First-principles data

gas-phase reaction Hf(CH3O)(MeCp)2(CH3) + cyclo[NHSiH2NHSiH2] → Hf(NHSiH2NHSiH2CH3)(CH3O)(MeCp)2, second reactant: a molecular model of a silazane ring of two Si; surface modeled: silicon nitride
functional: ωB97X-D3(BJ)
Hirshfeld (stockholder) charge of hafnium in the product: 0.60 e
product Hirshfeld net charge on the reaction-site Si: 0.37 e

HfO2 [Pca21], interstitial H, net spin 0 μB at charge +1 and 1 μB at charge 0
functional: DD-r²SCAN + one-dimensional multiphonon theory with HSE06 coupling
remark: one charge is never the lowest (negative U); from an extrapolated curve; other routes probably dominate; near or past the s-wave limit, so it only shows fast capture; such values missed their lab check badly, and real capture can be far faster
electron trapping cross-section at 300 K, direct multiphonon mechanism, trap charge +1 before capture: 2.4e-14 cm²

free-standing ZrO<sub>2</sub> slab (parent phase: polar orthorhombic Pca21, orientation: (101), cation layers: 8), polar axis c, at -3% biaxial strain, with 1 × (OH⁻ added on the positive face and H⁺ added on the negative face) per 35 Å² cell
functional: HSE06 on r²SCAN+rVV10 geometries
remark: not checked against measurements; sensitive to the arrangement of H; the k-mesh can miss a band edge
ionization energy (IE) of the surface toward which the polarization points: 6.77 eV
IP (P⁻ surface): 6.79 eV
electron affinity of the positive polar surface: 1.78 eV
EA (negative polar face): 1.80 eV
calculated VBM–CBM gap (counting any surface states): 5.0 eV

Sc at the Σ3 (111)[1-10] symmetric tilt grain boundary in bcc Mo, 1.45 solute atoms per nm²
functional: PBEsol
remark: the same calculation in r2SCAN missed its lab check
segregation energy at the most stable site, relative to the most stable site in bulk Mo (negative = bound): -0.31 eV

gaseous MoCl(CO)4, name: tetracarbonylchloromolybdenum
functional: ωB97X-D3(BJ)
charge on the Mo atom from Hirshfeld population analysis (HPA): 0.36 e
charge on the Cl atom from Hirshfeld population analysis (HPA): -0.27 e
minimum Hirshfeld charge on a single CO ligand: -0.06 e
most positive Hirshfeld charge on a single CO ligand: 0.04 e
spin population (Hirshfeld) of the molybdenum atom: 0.59
spin population (Hirshfeld) of the chlorine atom: 0.08

aqueous [Zr(H3SiO4)(OH)4(H2O)]⁻, octahedral, singlet, ligand bound by 1 O, protonated at O ×3; ligand, in any protonation state: silicate
functional: B3LYP-D4/C-PCM with 12 explicit outer waters
average Zr–O(ligand) bond length: 2.085 Å
average Zr–O(hydroxide) bond length: 2.084 Å
average zirconium–water bond length: 2.393 Å
no. of H-bonds donated to outer H₂O: 7
number of H-bonds accepted from outer-shell waters: 7

TiSi2 [Cmcm], free-standing 0.55 nm diameter [100] nanowire, 6 atoms per repeat, as Ti2Si4
functional: RPBE on rescaled r²SCAN geometries
g(E<sub>F</sub>), electronic density of states per atom at the Fermi level: 0.498 states/(eV atom)

tetragonal rutile SnO<sub>2</sub>, migration of the F<sub>O</sub>–V<sub>O</sub> pair, path: the lowest for long-range travel, charge +3
functional: r2SCAN
remark: the pair may not be bound; not checked against measurements
diffusion energy barrier: 1.50 eV